tetragonal In1 N1 Sr1 (P4/nmm, no. 129); r²SCAN; lowest zone-center optical phonon frequency (negative if imaginary) 84.74 cm-1
trigonal Al2 P1 Sb1 (P3m1, no. 156), (0001)-plane biaxial strain: +3%, cell clamped out of plane; GGA-PBEsol; lowest zone-center optical phonon frequency (negative if imaginary) 70.28 cm-1
orthorhombic As2 Ca1 Sr1 Zn1 (Cmc2_1, no. 36), +1.6% (100) biaxial strain; GGA-PBEsol; lowest zone-center optical phonon frequency (negative if imaginary) 76.40 cm-1
tetragonal C1 In1 Lu1 Ti2 (P4/mmm, no. 123), at the lattice parameters of ScTi2InC; PET-OMat-S (machine-learned potential); lowest zone-center optical phonon frequency (negative if imaginary) 116.3 cm-1
L12 CoPd3; r²SCAN; lowest zone-center optical phonon frequency (negative if imaginary) 141.4 cm-1
tetragonal Ga1 Na1 O4 Si1 (I-4, no. 82); PET-OMAD-S (machine-learned potential); lowest zone-center optical phonon frequency (negative if imaginary) 123.5 cm-1
4H-SnS2, +1.5% shear, axes [1-100] and [11-20]; PET-OMat-S+D3(BJ) (machine-learned potential); lowest zone-center optical phonon frequency (negative if imaginary) 27.21 cm-1
TaWNb4 (Cmmm); GGA-PBEsol; lowest zone-center optical phonon frequency (negative if imaginary) 129.7 cm-1